CuCrIrO6 (space group Cc); r2SCAN+U; absolute local spin moment on Cu including SOC: 0.68 μ_B; absolute local spin moment on Cr including SOC: 1.66 μ_B; absolute local spin moment on Ir including SOC: 0.83 μ_B